Simulation summary

SnGeIn4Te8 (P2/m)
functional: LDA
remark: doubtful: it includes the strain energy of another functional's geometry
energy of mixing ΔE_mix (reference states: GeIn2Te4 and SnIn2Te4, both in space group R-3m): -0.206 meV atom⁻¹

Ti2Mo6Al (C2/m), (100) surface, 12.1 Å film
functional: v2-sregTM
mean density of states in a window of roughly ±0.2 eV centred on E_F: 0.978 states/eV per atom